TiZr2S6, two-dimensional crystal by rev-vdW-DF2 (remark: doubtful: it includes the strain energy of another functional's geometry) -> E_form -1.53 eV/atom
Zr2InC MAX phase, gallium atom occupying an indium lattice site, sublattice concentration 1/8 by r2SCAN meta-GGA -> ΔE_sub 0.13 eV
2H-aluminium phosphide, (10-10) face, 16.8 Å slab by HSE06 hybrid DFT -> IP 6.14 eV
HfGeO4 [I41/a], (001) surface, 10.4 Å film by DFT (PBEsol) -> computed Eg (direct) 3.922 eV
Ta2NbN3 [#38], (010) face, 8.8 Å slab by r2SCAN meta-GGA -> E_vac − EF 4.43 eV
body-centered cubic niobium metal, (111) face, 3.8 Å slab by r2SCAN meta-GGA (remark: doubtful: it includes the strain energy of another functional's geometry) -> E_surf 2.54 J m-2; vs experiment: Nb (Im-3m): mean surface energy = 2.21 J/m² (at melting point, in vacuum, zero creep)
Au4N3F3 [#5], (100) face, 9.0 Å slab by r2SCAN meta-GGA -> IP 6.18 eV
HfSTe [P3m1], P substituting for S, 1 in 9 by PET-OMat-S (machine-learned potential) (remark: doubtful: it includes the strain energy of another functional's geometry) -> ΔE_sub 1.54 eV
Mg3Cd3SeTe5 [#156], neutral cadmium-on-magnesium antisite (site 1 of 3), 36-atom supercell by mBJ -> computed widest gap in the density of states around EF 1.721 eV, computed occupied-unoccupied gap 1.721 eV
PdNi2 [#139] by DFT (PBE) -> cell length a 2.655 Å, c lattice constant 10.63 Å
Sr2Pb3 [#127], (100) face, 8.4 Å slab by optB88-vdW -> average DOS within approximately ±0.2 eV of the Fermi level 0.694 states/eV per atom
VMoN2 [P-6m2], Ru substituting for Mo, 1 in 8 by DFT (PBEsol) (remark: doubtful: the average over energy may be far from the value at the Fermi level itself, and can even change the other way) -> average DOS within approximately ±0.4 eV of the Fermi level 0.500 states/eV per atom
YAl5N6 [#156] by HSE06 hybrid DFT -> computed widest gap in the density of states around EF 3.674 eV, computed occupied-unoccupied gap 3.674 eV
MgP2SnS6 [#5] by rev-vdW-DF2 -> average volume per atom 22.7 A^3/atom
HfNbS4 [#10], two-dimensional crystal, layer number N = 1 by DFT-LDA (remark: doubtful) -> average DOS within approximately ±0.2 eV of the Fermi level 0.412 states/eV per atom
Pb2ZrGeO6 [#107], nitrogen atom occupying an oxygen lattice site (site 3 of 3), with 16.7% nitrogen by DFT (PBEsol) (remark: doubtful: the moment doesn't fit the electron count, so bands are partly filled on this k-mesh) -> total spin moment per cell 0.667 Bohr magnetons, maximum local spin moment 0.196 Bohr magnetons